Simulation summary

| crystal | space group | system | functional | remark | result |
|---|---|---|---|---|---|
| Sr-doped polar orthorhombic ZrO2 (Pca2₁) with Sr on 3.12% of cation sites and charge-compensating vacancies on 1.56% of O sites | - | (111) film, -3% epitaxial strain, one Zr31SrO63 SQS supercell | HSE06 on r²SCAN+rVV10 geometries | not checked against measurements | theoretical band gap (counting any defect levels) 5.11 eV |
| amorphous InGaZnO4 generated with a cooling rate of 3 K/ps | - | Zn atom (neighbours O at 1.89, 1.92, 1.95 and 2.08 Å; nearest metal Ga at 3.15 Å; 2.8 Å from the defect) at interstitial H (charge 0; as H on metal; nearest metals Zn at 1.7 Å, Ga at 2.1 Å, Zn at 2.8 Å, Ga at 3.2 Å and In at 3.4 Å) | r2SCAN | a learned potential made the glass; this form is never the stable one in HSE06 | net s spin on the atom (in its PAW sphere) -0.001 electrons; net p spin on the atom (in its PAW sphere) -0.001 electrons; net d spin on the atom (in its PAW sphere) 0.001 electrons |
| wurtzite-phase Al0.67Sc0.33N (0001) layer between two grounded Al-terminated IrAl (001) contacts | - | 8-cation-layer monodomain film, minority cations ordered in zigzag chains, sharp interfaces, CsCl-structure IrAl electrodes strained to the film lattice | RPBE on r²SCAN+rVV10 geometries | not checked against measurements; the electrode is strained by up to 5.7%; a band edge may be pinned at the Fermi level | out-of-plane electric field in the film (negative if it opposes the polarization) 6.5 MV/cm |
| aqueous-phase scission of the germanium–oxygen bond in Ge(OGeH3)(OH)2-OGeH3 (a molecular model for GeO2) by HF | - | associative attack at 1 molar etchant, with 3 more water molecules included explicitly | r²SCAN-D4/SMD//B3LYP-D4 | this method missed its lab check; the change with temperature is unreliable | log10 of the Eyring rate per bond in s⁻¹ (80 °C, 1 mol/L of etchant) 6.4 |
| pristine amorphous HfO2 | - | reaction HfCl4 → HfCl3* + Cl* at a full inhibitor layer of (dimethylamino)trimethylsilane (bound by SiMe3(NMe2) → SiC3H9* + C2H6N*; 0.8 per nm²), 1.19 nm² periodic slab model | r²SCAN+rVV10 | not checked against measurements; from a constrained structure, not a true saddle; one patch of a glass that a learned potential made | transition-state energy (relative to the separated reactants) -3.04 eV; activation barrier (from the adsorbed state) 0.04 eV; shift of the transition-state energy by the inhibitor (inhibited less uninhibited surface, each at its best site) 0.65 eV |
| F interstitial at the coincidence-site-lattice interface between tetragonal MoSi2(110) and N-terminated TiN(111) | - | one solute per 0.71 nm² of interface, lattice-matched at 4:9 surface cells with a 0.1° twist, mismatch strain of 0.9% and 0.6% taken up by TiN | r2SCAN | not checked against measurements; an idealized interface, with no sites tried inside the TiN; the fracture surfaces are metastable | free-surface segregation energy from an interstitial site in bulk MoSi2 (negative if bound) (solute on the TiN fracture surface) -6.37 eV |
| amorphous SiO2 with 4.1 OH groups per square nanometer | - | reaction O-H* + O-Si(nPr)Cl2* → (O)2Si(nPr)Cl* + HCl (later ligand exchange; following O-H* + Si(nPr)Cl3 → O-Si(nPr)Cl2* + HCl; the grafted Si is bonded to one O of the surface), 1.45 nm² simulation cell | ωB97M-V//r²SCAN+rVV10 with a CCSD(T) cluster correction | not checked against measurements; one patch of a glass that a learned potential made | reaction energy (to the separated products) 0.48 eV; reaction energy (to the adsorbed products, before desorption) 0.22 eV; desorption energy of the gaseous product 0.26 eV |
| second transition state in the aqueous cleavage of the Si-N bond of SiH(NH2)2-NHSiH3 (a cluster model of hydrogen-rich nitride or polysilazane) by HF | - | 3 further explicit waters, etchant at 1 mol/L, associative path; at this point: H transfer | B3LYP-D4/C-PCM | - | Si-N distance (bond to the leaving group) 1.722 Å; magnitude of the imaginary frequency 432 cm-1 |
| bare Mo(110) | - | MoO2Cl2 adsorbed on a full inhibitor layer of HCOOH (bound by HCOOH → CHO2* + ½ H2; 7.2 per nm²), less one molecule per cell,, 1.54 nm² cell, gas at 10 Pa | transition-state theory on r²SCAN+rVV10 | not checked against measurements; with estimated vibrations | log10 of the equilibrium fractional coverage by the intact molecule, ignoring reactions (400 °C) 0.0 |
| I atom transfer from adsorbed AlBr2I to the Al-terminated Al3Ta(110) surface, leaving AlBr2* | - | - | RPBE//rev-vdW-DF2 | this method puts whole depositions too far uphill | reaction energy (each species adsorbed separately) 0.17 eV |
| clean Ru(0001) | - | reaction MoO2Cl2 → MoO2Cl* + Cl* at a full inhibitor layer of bis(dimethylamino)dimethylsilane (bound by SiMe2(NMe2)2 → SiC6H17N2* + ½ H2; 1.9 per nm²), less one molecule per cell,, 1.57 nm² slab cell, gas phase at 10 Pa | transition-state theory on rev-vdW-DF2//r²SCAN+rVV10 | not checked against measurements; an upper limit; with estimated vibrations | log10 of the net rate per site in s⁻¹, ignoring competing reactions (250 °C) 4.2; log10 of the net rate per site in s⁻¹, ignoring competing reactions (400 °C) 4.2; log10 of the net rate per site in s⁻¹, ignoring competing reactions (550 °C) 4.1 |
| gas-phase reaction InI3 + H2S → InI2(SH) + HI | - | - | CCSD(T)//PBE0-D3(BJ) | not checked against measurements; the saddle lies below the separated products; the barrier from the reactants' complex may be much higher | activation enthalpy at 298 K (one step, from separated reactants) 35.3 kJ/mol |
| Si(100)-(2×1) with the dangling bond of every dimer atom saturated by one H | - | surface Si atom (bonded to 3 Si, and to O of the adsorbate; level with the adsorbate-free surface's top heavy atom) beside reacted HCHO (turned into CH3O (with H from the slab, on Si)), adsorption density 0.85 nm⁻² | PBEsol ΔSCF on r²SCAN+rVV10 geometries | other products may be lower | core-level Si 2p3/2 binding energy (from the vacuum level of the adsorbate-free surface, calibrated to one measured line) 104.73 eV; core-level Si 2p3/2 binding-energy shift (relative to the substrate's own line) 0.74 eV |
| H atom adsorbed on the clean W(110) surface | - | 0.88/nm² coverage | r²SCAN+rVV10 | - | net Bader charge on the adsorbate -0.50 e; work function change on adsorption -0.03 eV; magnitude of the adsorbate's Hirshfeld spin moment 0.00 μB |
| amorphous Al2O3 bearing 7.2 OH groups per square nanometer | - | surface Al atom (bonded to 5 O, and to N of the adsorbate; 1.8 Å below the adsorbate-free surface's top heavy atom) beside intact adsorbed Mo(NMe2)4, adsorption density 0.90 nm⁻² | r²SCAN+rVV10 | one small patch, and a learned potential made the glass; the surface is metastable, as it has a lower form; at best metastable, as a reacted form is lower | shortest bond length Al-O 1.83 Å; longest bond length Al-O 2.25 Å; bond length Al-N (to the adsorbate) 1.99 Å |
| RuAl | Pm-3m | H trapped at a vacancy of Ru | RPBE on rescaled r²SCAN geometries | not checked against measurements | log10 of the vacancies per host atom needed to trap half of the H (100 °C) -7.9; log10 of the vacancies per host atom needed to trap half of the H (400 °C) -4.5; log10 of the vacancies per host atom needed to trap half of the H (800 °C) -3.0 |
| amorphous Si3N4 film surface with NH2 and NH site densities of 4.3 and 4.3 nm⁻², respectively | - | reaction N-H* + Ru(EtCp)2 → N-Ru(EtCp)* + EtCpH (Ru(EtCp)2 = bis(ethylcyclopentadienyl)ruthenium) at a full inhibitor layer of pivalic acid (bound by tBuCOOH + NH2* → C5H9O2* + NH3; 3.4 per nm²), less one molecule per cell,, 1.16 nm² periodic slab model | HSE06-D3(BJ)//r²SCAN+rVV10 | not checked against measurements; a higher saddle may lie on the way; its edge-sharing tetrahedra may be unusually reactive; one patch of a glass that a learned potential made; the slab has a lower form | transition-state energy (relative to the separated reactants) 3.58 eV; activation barrier (from the adsorbed state) 4.43 eV; shift of the transition-state energy by the inhibitor (inhibited less uninhibited surface, each at its best site) 1.90 eV |
| CH3CH2OH* → CH3CHOH* + H* on Rh(111) already carrying 6.0 × 10¹⁴ Cl adatoms/cm² | - | periodic surface cell of 1.01 square nanometres | harmonic transition-state theory on r²SCAN+rVV10//rev-vdW-DF2 | the same calculation in rev-vdW-DF2 missed its lab check on clean surfaces' barriers; the slab's lower magnetic state isn't used | log10 of the forward rate constant in s⁻¹ (200 °C) 5.0; log10 of the forward rate constant in s⁻¹ (300 °C) 6.2; log10 of the forward rate constant in s⁻¹ (400 °C) 7.1; log10 of the backward rate constant in s⁻¹ (300 °C, per site at unit coverages) 8.4 |
| clean Cu(111) | - | tetrakis(ethylmethylamido)hafnium adsorbed on a full inhibitor layer of butanethiol (bound by BuSH → C4H9S* + ½ H2; 6.1 per nm²), 1.48 nm² slab cell, gas phase at 10 Pa | transition-state theory on optB88-vdW//r²SCAN+rVV10 | not checked against measurements; with estimated vibrations | log10 of the equilibrium fractional coverage by the intact molecule, ignoring reactions (250 °C) -9.4 |
| amorphous indium-zinc oxide (1:2 In:Zn) | - | O atom (bonded to 2 In and 2 Zn; 3.21 Å from the defect) (the higher in shift of 2 such) at an O vacancy holding one H (charge -1; as H on metal; the missing O was bonded to 4 In; nearest metals In at 1.9 Å, In at 2.2 Å, In at 2.3 Å, In at 2.7 Å and Zn at 2.9 Å) | r2SCAN | not checked against measurements; a learned potential made the glass; it may ionize in a larger cell; metals trap two of the electrons, and in HSE06 such forms are almost never as stable as charge +1; without the cell's charged background, about 0.2 eV higher per unit of positive charge; with the core hole its sign may differ | initial-state O 1s binding-energy shift (relative to its element's mean in the defect-free film) -0.20 eV; initial-state O 1s binding-energy shift (relative to the same atom without the defect) -0.09 eV |
| CH2OH(ads) → CH2(ads) + OH(ads) on CoSi2(111) with Si termination | - | - | RPBE//rev-vdW-DF2 | - | activation barrier from the adsorbed reactant 0.46 eV |